According to PW91, a nanosheet of TiS2 (at the lattice parameters of SnS2) (remark: doubtful) has a directionally averaged hole effective mass (harmonic mean) of 0.189 m0.
According to GLLB-SC, trigonal ordered Ga0.125Al0.875N (space group P3m1, No. 156) (at p = 4.5 GPa) has a directionally averaged hole effective mass (harmonic mean) of 0.867 m0.
At the GGA-PBE level, Ba2SI2 (space group Ibam) (remark: doubtful) shows a directionally averaged hole effective mass (harmonic mean) of 2.708 m0.
According to GGA-PBE, monoclinic ordered In0.25Ga0.75N (space group Pm, No. 6) (under uniaxial strain of +1% in the [010] direction) has a directionally averaged hole effective mass (harmonic mean) of 0.299 m0, an E_strain of 0.886 meV atom⁻¹ and a uniaxial stress σ (positive in tension) of 2.250 GPa.
According to GGA-PBEsol, trigonal TiO2 (space group P3_221, No. 154) (+1.5% (0001) biaxial strain) (remark: doubtful) has a directionally averaged hole effective mass (harmonic mean) of 1.541 m0. Measurements on unstrained TiO2 (anatase, I41/amd) find a hole mass of 0.8 m_e (298 K).
According to GGA-PBE, SnSi2Ge3 (space group Imm2) (remark: doubtful: the gap is so narrow that the bands may be inverted) has a directionally averaged hole effective mass (harmonic mean) of 0.049 m0.
At the GGA-PBE level, WMo3Se2Te6 (space group P3m1) shows a directionally averaged hole effective mass (harmonic mean) of 0.697 m0.
At the optB88-vdW level, MgCrO4 (space group Cmcm) (+2% uniaxial strain along [001], other dimensions held) shows a directionally averaged hole effective mass (harmonic mean) of 2.079 m0.